Simulation summary

Crystal	Symmetry	Method	Result
Co2 Lu1	I4_1/amd	r²SCAN	net magnetic moment μ 0.76 μ_B/atom
Ca1 S4 Sn1 Sr1	Ama2	r2SCAN+rVV10	net magnetic moment μ 0.00 μ_B/atom
Bi3 Ho2 Li3	R-3m	GGA-PBE	ρ_calc 8.20 g cm⁻³; ΔE vs. competing phases 4 meV per atom; DOS at E_F 0.119 per eV per atom
Cu2 Ge1 Li1	Fm-3m	r2SCAN, Reuss's bound at 300 K	r2SCAN Reuss-averaged bulk modulus at room temperature 92.4 GPa